Computed values

NiAuSn (space group No. 139), [100] axis strained uniaxially by -0.75%
functional: SevenNet-0 (machine-learned potential)
remark: without LO-TO splitting
highest-frequency Γ mode without LO–TO splitting: 181 1/cm

TiV (space group No. 74)
functional: hybrid DFT (HSE06)
remark: without LO-TO splitting
highest-frequency Γ mode without LO–TO splitting: 338 1/cm

InAl₃SbAs₃ (space group No. 156), biaxially strained by +1.5% in the (101̄0) plane
functional: hybrid DFT (HSE06)
remark: without LO-TO splitting
highest-frequency Γ mode without LO–TO splitting: 366 1/cm

NbWS₂Te₂ (space group No. 156)
functional: rVV10
remark: without LO-TO splitting
highest-frequency Γ mode without LO–TO splitting: 354 1/cm

Sn₃Ge₂C (space group No. 119), +2% strain along the [001] axis, no transverse cell relaxation
functional: DFT-PBEsol
remark: without LO-TO splitting
highest-frequency Γ mode without LO–TO splitting: 434 1/cm

NiPd (space group No. 166), using the NiCu cell parameters
functional: DFT-PBEsol
remark: without LO-TO splitting
highest-frequency Γ mode without LO–TO splitting: 382 1/cm

Zr₃Ga (space group No. 223)
functional: DFT (r2SCAN)
remark: without LO-TO splitting
highest-frequency Γ mode without LO–TO splitting: 251 1/cm

Sr₂IrZnC (space group No. 123)
functional: MACE-MPA-0 (machine-learned potential)
remark: without LO-TO splitting
highest-frequency Γ mode without LO–TO splitting: 612 1/cm